Calculated properties

| crystal | space group | system | functional | result |
|---|---|---|---|---|
| hexagonal MoVS₄ | #187 | substitutional arsenic on the sulfur site (As_S) (next to 3 V), 6.25% As | LDA | DOS within ~0.4 eV of E_F 0.465 states/eV per atom; cell spin magnetic moment 0.004 μ_B; largest local spin magnetic moment μ_spin 0.001 μ_B; spin polarization P close to the Fermi level -2.42 % |
| monoclinic TiSnSe₄ | #12 | nanosheet, 1 layer | PBE+D3(BJ) | workfunction 5.63 eV |